swedenborgite BaCaFe4O7 (space group Pna21) was studied in r2SCAN+U, where its D_calc equals 4.68 g/cm³ and its energy relative to competing phases equals 21 meV atom⁻¹.

Fe2CoGe (space group F-43m) was studied in DFT-r2SCAN, where its D_calc equals 8.76 g/cm³, its energy relative to competing phases equals 47 meV atom⁻¹, its energy of cohesion equals 4.58 eV per atom and its D(E_F) equals 0.67 per eV per atom.

Experimentally, Li3BN2 (α, tetragonal, P42212) has a density of 1.747 g/cm³ (calculated from X-ray cell). Li3BN2 (space group I41/amd) was studied in DFT-r2SCAN, where its D_calc equals 1.79 g/cm³, its energy relative to competing phases equals -200 meV atom⁻¹ and its energy of cohesion equals 4.37 eV per atom.

SrLa3MgAlO8 (space group Amm2) was studied in DFT-r2SCAN, where its D_calc equals 6.17 g/cm³, its energy relative to competing phases equals 5 meV atom⁻¹ and its energy of cohesion equals 6.43 eV per atom.

Within DFT-r2SCAN, AlZrN2 (space group P4/mmm) is found to have a D_calc of 5.65 g/cm³, an energy relative to competing phases of 513 meV atom⁻¹, an energy of cohesion of 5.99 eV per atom and a D(E_F) of 0.21 per eV per atom.

VMnGa5 (space group P4/mbm) was studied in DFT-r2SCAN, where its D_calc equals 6.96 g/cm³, its energy relative to competing phases equals 53 meV atom⁻¹, its energy of cohesion equals 3.34 eV per atom and its D(E_F) equals 0.43 per eV per atom.

Within DFT-r2SCAN, Ta2V3B6 (space group Cmmm) is found to have a D_calc of 9.18 g/cm³, an energy relative to competing phases of 51 meV atom⁻¹, an energy of cohesion of 6.93 eV per atom and a D(E_F) of 0.33 per eV per atom.

Ag3Cu3P2S8 (space group P1) was studied in DFT-r2SCAN, where its D_calc equals 4.50 g/cm³, its energy relative to competing phases equals 6 meV atom⁻¹ and its energy of cohesion equals 3.48 eV per atom.

Within DFT-r2SCAN, DyTi2Ga4 (space group I4/mmm) is found to have a D_calc of 7.24 g/cm³, an energy relative to competing phases of 20 meV atom⁻¹ and a D(E_F) of 0.51 per eV per atom.

Within DFT-r2SCAN, Y2Rh12Ge7 (space group P-6) is found to have a D_calc of 9.75 g/cm³, an energy relative to competing phases of -8 meV atom⁻¹, an energy of cohesion of 5.55 eV per atom and a D(E_F) of 0.34 per eV per atom.

Within DFT-r2SCAN, CaSc2F8 (space group I-42m) is found to have a D_calc of 3.25 g/cm³, an energy relative to competing phases of 32 meV atom⁻¹ and an energy of cohesion of 5.78 eV per atom.

Within DFT-r2SCAN, Rb2P2S6 (space group Immm) is found to have a D_calc of 2.49 g/cm³, an energy relative to competing phases of -59 meV atom⁻¹ and an energy of cohesion of 3.42 eV per atom.

Within DFT-r2SCAN, LaThN2 (space group R-3m) is found to have a D_calc of 9.24 g/cm³, an energy relative to competing phases of -12 meV atom⁻¹, an energy of cohesion of 6.56 eV per atom and a D(E_F) of 0.33 per eV per atom.

Within r2SCAN+U, Cu11Mn13O32 (space group C2/m) is found to have a D_calc of 5.54 g/cm³, an energy relative to competing phases of 20 meV atom⁻¹ and a D(E_F) of 0.02 per eV per atom.

TiPdGe (space group Pnma) was studied in DFT-r2SCAN, where its D_calc equals 8.12 g/cm³, its energy relative to competing phases equals -77 meV atom⁻¹, its energy of cohesion equals 4.96 eV per atom and its D(E_F) equals 0.11 per eV per atom.

In the lab, PbF2 (Fm-3m) shows a density of 7658 kg/m³ (cubic, fluorite type (C1)). In the lab, PbF2 (phase not stated) shows a cohesive energy of 3.51 eV per atom (heats of formation). Within DFT-r2SCAN, beta-lead fluoride is found to have a D_calc of 7.84 g/cm³, an energy relative to competing phases of -196 meV atom⁻¹ and an energy of cohesion of 4.08 eV per atom.